First-principles data

amorphous InGaZnO₄, Ga atom (neighbours O at 1.79, 1.87 and 1.87 Å; nearest metal Zn at 2.76 Å; 1.72 Å from the defect) with the most spin in its sphere at an O vacancy (charge +1; the missing O was bonded to 2 Ga and 1 Zn; nearest metals Ga at 1.7 Å, Zn at 1.9 Å, In at 2.8 Å, Ga at 2.8 Å and In at 3.4 Å)
functional: LAK on r2SCAN geometries
remark: a learned potential made the glass; this form is never the stable one in HSE06
local s spin magnetization inside the PAW sphere: 0.079 electrons
α minus β p-electron population in the atom's PAW sphere: 0.110 electrons
d-orbital spin population in the atom's PAW sphere: 0.010 electrons

low quartz (SiO₂), hafnium-hydrogen pair (Hf_Si–Hᵢ), charge 0, spin 1/2, about C1 symmetry, nucleus: O with 2 Si at 1.61 Å, 2.53 Å from the atom with the most spin
functional: HSE06
remark: this charge is never the stable one
principal component of A(¹⁷O) with the smallest absolute value: -1.33 MHz
intermediate-magnitude principal value of the ¹⁷O hyperfine tensor: -1.37 MHz
largest-magnitude principal value of the ¹⁷O hyperfine tensor: -10.0 MHz
core-polarization contribution to the ¹⁷O isotropic hyperfine coupling constant: 2.01 MHz

HfO2 (space group Pca21), vacancy of O, charge +1, spin 1/2, on the O site with 3 Hf at a mean 2.10 Å, about C1 symmetry, nucleus: Hf with 6 O at 2.03 to 2.18 Å, 3.9 Å from the atom with the most spin
functional: DD-PBE0 on HSE06 geometries
remark: hardly checked against measurements for such a metal; the electron may be partly the host's own; the orbital term is left out, and may be large; the isotropic part lacks core polarization
A_iso(¹⁷⁷Hf): 97.4 MHz
axial part (A∥ − A_iso)/2 of the ¹⁷⁷Hf hyperfine tensor: 7.94 MHz

Si-terminated NbSi₂(10-12) slab with Ga substituted at one Si site 0.4 Å below the surface
functional: r2SCAN+rVV10 on rescaled rev-vdW-DF2 geometries
remark: the same calculation in rev-vdW-DF2 missed its lab check on pure metals
substitution energy of Ga for Si (Ga referenced to gas-phase GaH₃ minus 3/2 H₂, Si to solid Si): -1.36 eV
E_segr from a like site at 4.1 Å depth to this site (negative if exothermic): -0.32 eV

beta-Si₃N₄, vacancy-hydrogen pair (V_Si–Hᵢ), charge -3, Cs symmetry, local vibrational mode: the highest of 2 found about its light atoms, mainly a stretch of N-H
functional: HSE06 at r2SCAN's lattice
harmonic vibrational wavenumber: 3307 cm-1

second transition state in the aqueous cleavage of the Si-O bond of SiF3-OSO2OH (a cluster model of SiO2 in sulfuric acid) by HF2⁻, 3 further explicit waters, etchant at 1 mol/L, associative path; at this point: Si-O forms
functional: ωB97M-V/SMD//B3LYP-D4
Wiberg bond index (WBI) for the Si-O bond to the departing group: 0.59
IAO partial charge of the central Si: 2.04 e
IAO partial charge of the leaving oxygen atom: -0.95 e
bond order (Wiberg) of the nascent Si–O bond: 0.07

clean Si₀.₅Ge₀.₅(001)-(2×1) surface of a layer commensurate with the silicon lattice (−2.0% in-plane strain), reaction GeH4(g) → GeH3* + H* (dissociative adsorption) at the two atoms of one dimer (bare Si and bare Si), cell cross-section 2.36 nm² parallel to the surface
functional: transition-state theory on HSE06-D3(BJ)//r2SCAN+rVV10
remark: r2SCAN+rVV10 missed its lab check on barriers; one random arrangement of the alloy
log10 of the rate constant in s⁻¹ from the adsorbed state at 800 °C: 9.8
log10 of the rate constant in s⁻¹ from the adsorbed state at 1000 °C: 10.2

dissociative ionization of gas-phase MnOF₂ by electron impact to give MnOF⁺ + F + 2e⁻
functional: r2SCAN-D4//ωB97X-D3(BJ)
remark: not checked against measurements
thermochemical onset at 0 K: 14.69 eV

Ru (0001), bare, reaction HfCp(NMe2)3 → Hf(C5H5)(NMe2)2* + NMe2* (HfCp(NMe2)3 = (cyclopentadienyl)tris(dimethylamido)hafnium) at a full inhibitor layer of pivalic acid (bound by tBuCOOH → C5H9O2* + ½ H2; 3.8 per nm²), less one molecule per cell,, 10 Pa gas pressure, 1.57 nm² cell
functional: transition-state theory on optB88-vdW//r2SCAN+rVV10
remark: not checked against measurements; the inhibitors move aside, over an unknown barrier; the product can fall back, so it assumes a further step that takes 1 s; with estimated vibrations
lg(r_net / s⁻¹) per site, competing pathways excluded, T = 150 °C: -22.3
lg(r_net / s⁻¹) per site, competing pathways excluded, T = 250 °C: -22.0
lg(r_net / s⁻¹) per site, competing pathways excluded, T = 350 °C: -21.7

MgF2(110), reaction Mg(CH3)* + F* + CH4(g) → Mg(CH3)2* + HF(g) at a top Mg atom (originally bonded to 5 F), 1.58 nm² cell
functional: ωB97M-V//r2SCAN+rVV10
remark: not checked against measurements; a state may be metastable
ΔE_uptake of the ligand: 3.54 eV

a-Al₂O₃/a-InGaZn₄O₇ stack, O atom (bonded to 1 H at 0.97 Å and 2 Al at 1.83 to 1.91 Å; bonded to the added H; 2.6 Å into the amorphous Al2O3 from the interface) at an O vacancy with added 2 H (charge +2; 1.2 Å into the amorphous Al2O3 from the interface) in a stack
functional: PBEsol ΔSCF on HSE06 geometries
remark: atoms' shifts narrowly missed their lab check; one small model of the interface; includes a wider rearrangement of the stack
O 1s binding energy shift with respect to the same atom without the defect: 2.22 eV
O 1s ΔBE, initial-state part (with defect minus without, same atom): 1.67 eV
contribution of final-state screening to the oxygen 1s XPS shift compared with the same atom without the defect: 0.55 eV

C (space group Fd-3m), interstitial H, net spin 0 μB at charge +1 and 1 μB at charge 0
functional: HISS + one-dimensional multiphonon theory with HSE06 coupling
remark: from an extrapolated curve; other routes probably dominate; such values missed their lab check badly, and real capture can be far faster
direct multiphonon electron capture cross-section at room temperature, charge state +1: 8.6e-22 cm²